First-principles data

With r²SCAN, we obtain for the (100) surface of CaPd2Ge2 (I4/mmm) (8.7 Å film) (remark: doubtful: it includes the strain energy of another functional's geometry) a γ_surf of 1.1 J/m^2. With r²SCAN, we obtain for Al5In3Ga2As10 (Pm) a formation enthalpy of -0.5 eV atom⁻¹. Calculations on monoclinic Ge3Sn2SiN8 (Pm, No. 6) with MACE-MPA-0 (machine-learned potential) yield a G_VRH of 54.90 GPa, a Young's modulus E in the Hill approximation of 147.8 GPa, a maximum phonon frequency at Γ (simulation cell) of 805.0 1/cm and an alloy formation enthalpy from the Pm parent compounds Ge3Si3N8 and Ge3Sn3N8 of 2.338 meV per atom. Calculations on a (010) film of Si2N2O (about 8 Å thick, with Sb for the outermost N) with HSE06@PBE yield an E_vac − E_VBM of 4.5 eV. Calculations on tetragonal lanthanum oxide iodide (P4/nmm, No. 129) with PBE+D3(BJ) yield an a-axis length of 4.139 Å and a unit cell dimension c of 8.984 Å. In experiments on it, a = 4.14, c = 9.13 Å (PbFCl type). With MACE-MPA-0 (machine-learned potential), we obtain for a (110) slab of zinc-blende aluminum monophosphide (F-43m, No. 216) (film 5.8 angstroms in thickness) a γ_surf of 0.8 J/m^2. Calculations on a sheet of rhombohedral VGe2As (R3m, No. 160) (3-layer slab) with rev-vdW-DF2 yield a N(E) within ~0.2 eV of EF of 0.573 states/eV per atom. With PBEsol, we obtain for a (100) film of MnCoF4 (approximately 10 Å in thickness, {110}-oriented with respect to the parent tetragonal axes) (remark: not the ground state) an a-axis length of 3.243 Å, a unit-cell edge length b of 6.739 Å, a mean NN distance of 2.014 Å and a thickness between the outermost atoms of 9.120 Å. Calculations on rhombohedral InAlS3 (R32, No. 155) with PBE+D3 yield a volume of 20 A^3/atom. With r2SCAN+D3(BJ), we obtain for a sheet of PdNb2S3Se3 (Cm) (1 layer) a formation enthalpy of -0.8 eV atom⁻¹. Calculations on epsilon-AuSn2 with PBE yield a computed electronic band gap of 0.0 eV. When it is measured, the band gap is 0 eV (a metal, no gap). Calculations on a (10-10) slab of wurtzite germanium carbide (11.2 Å layer with hydrogen surface passivation) with HSE06@PBE yield a computed electronic band gap of 3.5 eV. Calculations on a sheet of hexagonal boron nitride (P-6m2, No. 187) (1-layer slab) with SCAN yield a conduction band minimum below the vacuum level of 0.8 eV. Experiment gives BN (cubic, F-43m) an electron affinity of -0.3 eV. With PBE+D3(BJ), we obtain for InGaSe3 (R3m) an a-axis length of 3.934 Å, a unit cell dimension c of 28.44 Å, a mass density of 5.507 g/cm3, a mean NN distance of 2.514 Å and an average interlayer spacing of 9.479 Å. With PBE, we obtain for a (110) slab of orthorhombic HfSnS4 (Imma, No. 74) (film 5.1 angstroms in thickness) a conduction band minimum below the vacuum level of 4.8 eV. With PBE+D3(BJ), we obtain for monoclinic MgZn3Si4O12 (C2, No. 5) (remark: doubtful: it includes the strain energy of another functional's geometry) an alloy formation enthalpy from the Ibam parent compounds ZnSiO3 and MgSiO3 of -3.191 meV per atom. Calculations on O substituting for F (next to 1 Hg) in tetragonal Cs2HgF4 (I4/mmm, No. 139) (-1.5% biaxial strain in the (001) plane (indexed on the ordered cell), 1 in 20) with r²SCAN yield a computed largest gap near EF of 1.928 eV and a computed energy of the lowest unoccupied state relative to the highest occupied state of 0.575 eV. Calculations on a (11-20) slab of hexagonal Ni2SeS (P-6m2, No. 187) (film 7.1 angstroms in thickness) with PBE yield a work function of 4.8 eV. With HSE06@PBE, we obtain for a sheet of monoclinic Mo2S3Se (Pm, No. 6) (2-layer slab) (remark: doubtful) a conduction band minimum below the vacuum level of 3.8 eV. With PBE, we obtain for a (11-20) film of YGa2 (approx. thickness 8 Å, Li instead of the outermost Ga) (remark: doubtful) a N(E) within ~0.2 eV of EF of 0.985 states/eV per atom. With PBEsol, we obtain for a sheet of trigonal TiSSe (P3m1, No. 156) (1-layer slab) a work function of 5.5 eV. With rev-vdW-DF2, we obtain for a sheet of trigonal HfSeTe (P3m1, No. 156) (1-layer slab) a formation enthalpy of -1.0 eV atom⁻¹. With revPBE, we obtain for a (001) film of ZrC (about 9 Å thick, with Hf for the outermost Zr) a N(E) within ~0.2 eV of EF of 0.156 states/eV per atom. With r²SCAN, we obtain for CdMgZn2S3Se (Cm) a formation enthalpy of -1.0 eV atom⁻¹.